Simulation summary

BiC2Zr3 (P63/mmc) by r2SCAN meta-GGA (remark: metallic, and in good metals electrons carry most of the heat) → bulk over shear modulus 1.77, longitudinal sound speed 5.57 km/s, transverse sound speed 3.16 km/s, mean sound speed 3.52 km/s, Debye temperature 409 K, minimum lattice thermal conductivity 1.0 W/(m K)
VMo2 (Cmcm) by r2SCAN meta-GGA → volume 14.8 Å³ per atom
Cu8GeS6 (Pmn21) by r2SCAN shifted to the HSE06 gap → refractive index at 589 nm (along a) 3.40, refractive index at 589 nm (along b) 3.27, refractive index at 589 nm (along c) 3.41
MnO4Pt (I41md) by r2SCAN+U → hole mass (in the ab plane) 2.5 m_e, hole mass (along c) 2.8 m_e